First-principles data

- trigonal manganese hexacyanoosmate(II) (space group P-31m): DFT (r2SCAN) electron density of states mass 2.2 m_e, effective density of conduction states at 300 K 8e+19 per cm³, distance to the next conduction band of its spin 0.24 eV, hole mass 1.6 m_e, hole density of states mass 3.9 m_e, effective density of valence states at 300 K 1.9e+20 per cm³
- C8H9N3O3 (space group P21): r2SCAN+rVV10 electron density of states mass 8.6 m_e, effective density of conduction states at 300 K 6.3e+20 per cm³, distance to the next conduction band 0.00 eV, hole mass 4.4 m_e, hole density of states mass 4.3 m_e, effective density of valence states at 300 K 2.3e+20 per cm³
- C44H32 (space group P-1): r2SCAN+rVV10 electron density of states mass 2.4 m_e, effective density of conduction states at 300 K 9.4e+19 per cm³, distance to the next conduction band 0.70 eV, hole mass 1.7 m_e, hole density of states mass 4.0 m_e, effective density of valence states at 300 K 2e+20 per cm³
- monoclinic C11H17Cl3O4 (space group P21): r2SCAN+rVV10 electron density of states mass 10 m_e, effective density of conduction states at 300 K 8.5e+20 per cm³, distance to the next conduction band 0.00 eV, hole mass 13 m_e, hole density of states mass 9.8 m_e, effective density of valence states at 300 K 7.6e+20 per cm³